Crystal  System  Theory  Remark  Isotropic ¹⁷O hyperfine coupling [MHz]  Principal ¹⁷O hyperfine value (smallest in size) [MHz]  Principal ¹⁷O hyperfine value (middle in size) [MHz]  Principal ¹⁷O hyperfine value (largest in size) [MHz]
amorphous phase of In-Ga-Zn-O with 2:3:1 cation stoichiometry  O atom (neighbours Ga at 1.82 Å (which has 4 O), Ga at 1.88 Å (3 O), Ga at 1.90 Å (5 O); 2.89 Å from the defect) at an O vacancy with one H 2.3 Å away (charge 0; as H on metal; the missing O was bonded to 2 Ga and 1 Zn; the metals nearest to the vacant site are Ga at 1.6 Å, Zn at 2.6 Å, Ga at 2.9 Å, Zn at 3.4 Å and Ga at 3.4 Å)  DFT-r2SCAN  not checked against measurements; a learned potential made the glass; this form is never the stable one in HSE06  -66.9  -55.9  -56.4  -88.3
amorphous gallium-zinc oxide (1:2 Ga:Zn)  O atom (neighbours Ga at 1.83 Å (which has 4 O), Zn at 1.90 Å (3 O), Zn at 2.00 Å (5 O); 2.53 Å from the defect) at an O vacancy (charge +1; the missing O was bonded to 2 Ga and 1 Zn; nearest metals Zn at 1.4 Å, Ga at 2.1 Å, Ga at 2.5 Å, Ga at 2.7 Å and Ga at 3.3 Å)  DFT-r2SCAN  not checked against measurements; a learned potential made the glass; this form is never the stable one in HSE06  -69.0  -57.2  -57.6  -92.3
amorphous Ga-Zn oxide (Ga:Zn = 2:1)  O atom (neighbours Ga at 1.81 Å (which has 3 O), Zn at 1.92 Å (4 O), Zn at 1.95 Å (4 O); 2.14 Å from the defect) at an O vacancy (charge +1; the missing O was bonded to 2 Ga and 1 Zn; nearest metals Ga at 1.7 Å, Ga at 1.8 Å, Zn at 2.1 Å, Zn at 3.1 Å and Ga at 3.3 Å)  HSE06 on r²SCAN geometries  not checked against measurements; a learned potential made the glass; this form is never the stable one in HSE06  -63.8  -47.3  -48.1  -96.1
amorphous phase of In-Ga-Zn-O with 2:1:3 cation stoichiometry  O atom (neighbours Zn at 2.06 Å (which has 4 O), In at 2.20 Å (5 O), In at 2.24 Å (5 O), In at 2.53 Å (6 O), In at 2.54 Å (6 O); 2.89 Å from the defect) at an O vacancy with one H 2.1 Å away (charge 0; as H on metal; the missing O was bonded to 2 In, 1 Ga and 1 Zn; the metals nearest to the vacant site are In at 1.7 Å, In at 1.8 Å, Ga at 2.5 Å, Zn at 2.6 Å and Zn at 3.2 Å)  HSE06 on r²SCAN geometries  not checked against measurements; a learned potential made the glass; this form is never the stable one in HSE06  -30.6  -20.2  -20.3  -51.3
glassy Ga2O3  O atom (neighbours Ga at 1.83 Å (which has 5 O), Ga at 1.83 Å (4 O), Ga at 1.93 Å (4 O); 2.93 Å from the defect) at an O vacancy holding one H (charge 0; as H on metal; the missing O was bonded to 3 Ga; nearest metals Ga at 1.6 Å, Ga at 1.8 Å, Ga at 2.3 Å, Ga at 3.3 Å and Ga at 3.7 Å)  DFT-r2SCAN  not checked against measurements; a learned potential made the glass; this form is never the stable one in HSE06  -102  -93.0  -94.0  -118
amorphous indium-gallium oxide (1:5 In:Ga)  O atom (neighbours Ga at 1.96 Å (which has 4 O), Ga at 1.98 Å (5 O), Ga at 2.07 Å (6 O), In at 2.28 Å (5 O); 2.75 Å from the defect) at an O vacancy holding one H (charge 0; as H on metal; the missing O was bonded to 3 Ga; nearest metals Ga at 1.8 Å, Ga at 2.1 Å, Ga at 2.1 Å, In at 3.2 Å and Ga at 3.4 Å)  LAK on r²SCAN geometries  not checked against measurements; a learned potential made the glass; it may ionize in a larger cell; this form is never the stable one in HSE06  -53.6  -46.4  -46.5  -68.0
amorphous phase of In-Ga-Zn-O with 1:1:2 cation stoichiometry  O atom (neighbours Ga at 1.89 Å (which has 4 O), Zn at 1.93 Å (3 O), Zn at 2.02 Å (4 O), In at 2.59 Å (6 O); 3.14 Å from the defect) at an O vacancy holding one H (charge 0; as H on metal; the missing O was bonded to 3 In and 1 Zn; nearest metals Zn at 1.9 Å, In at 2.0 Å, In at 2.3 Å, In at 2.6 Å and Zn at 3.7 Å)  LAK on r²SCAN geometries  not checked against measurements; a learned potential made the glass; it may ionize in a larger cell; this form is never the stable one in HSE06  -108  -99.0  -100  -124